First-principles data

According to r²SCAN, Y4IrAg3 [P4/mmm] has a 450 nm reflectance of 36 %, a 550 nm reflectance of 39 %, a 633 nm reflectance of 51 % and a 650 nm reflectance of 52 %.
At the r²SCAN level, Ni2AuZn8 [C2/m] shows a 450 nm reflectance of 64 %, a 550 nm reflectance of 64 %, a 633 nm reflectance of 64 % and a 650 nm reflectance of 65 %.
According to r²SCAN, tetragonal Ga$_2$IrHf$_2$ [P4/mnc] has a 450 nm reflectance of 48 %, a 550 nm reflectance of 49 %, a 633 nm reflectance of 53 % and a 650 nm reflectance of 54 %.
At the r²SCAN level, tetragonal Rh$_2$YGe [I4/mmm] shows a 450 nm reflectance of 47 %, a 550 nm reflectance of 51 %, a 633 nm reflectance of 53 % and a 650 nm reflectance of 53 %.
At the r2SCAN+rVV10 level, cubic Ca$_4$SbTe$_3$ [Pm$\bar{3}$m] shows a 450 nm reflectance of 24 %, a 550 nm reflectance of 16 %, a 633 nm reflectance of 12 % and a 650 nm reflectance of 12 %.
According to r²SCAN, Li(O2)4 [R-3m] has a 450 nm reflectance of 11 %, a 550 nm reflectance of 7 %, a 633 nm reflectance of 3 % and a 650 nm reflectance of 3 %.
According to r²SCAN, orthorhombic Sn$_2$Al$_2$Y [Cmcm] has a 450 nm reflectance of 72 %, a 550 nm reflectance of 71 %, a 633 nm reflectance of 73 % and a 650 nm reflectance of 74 %.
At the r²SCAN level, HfTiCu2Si4 [P4mm] shows a 450 nm reflectance of 52 %, a 550 nm reflectance of 52 %, a 633 nm reflectance of 56 % and a 650 nm reflectance of 57 %.